Calculated properties

## Na3CrH6 (C2/m)
HSE06 results
m_e*: 0.66 m_e